Within DFT-LDA, Zn<sub>2</sub>MgSbAs (C2/m) (remark: doubtful: it includes the strain energy of another functional's geometry) is found to have an alloy formation enthalpy from the P-3m1 parent compounds MgZn<sub>2</sub>As<sub>2</sub> and MgZn<sub>2</sub>Sb<sub>2</sub> of 26.76 meV atom⁻¹.